Calculated properties

MgSbO₂F in P2₁/m, under uniaxial strain of +2% in the [001] direction, other dimensions fixed; DFT (LDA); computed band gap: 3.3 eV